| compound | case | theory | remark | shortest Mo-Mo bond distance [Å] | longest Mo–Mo bond [Å] | shortest surface–adsorbate Mo–C distance [Å] | maximum Mo–C bond distance to the adsorbate [Å] | distance from surface Mo to the bonded N atom of the adsorbate [Å] |
|---|---|---|---|---|---|---|---|---|
| bare Mo(110) | surface Mo atom (bonded to 10 Mo, and to 2 C and N of the adsorbate; level with the adsorbate-free surface's top heavy atom) beside the adsorbed product of the step aniline → NHPh* + H* (aniline dissociates at a bond to H), coverage 0.89 per nm² | r2SCAN+rVV10 | the product may have lower forms | 2.66 | 3.22 | 2.18 | 2.53 | 2.23 |